According to DFT-r2SCAN, Ti2InN MAX phase has a bulk modulus of 150 GPa.

At the DFT-r2SCAN level, Nb6Mo5Pd (Immm) shows a bulk modulus of 220 GPa.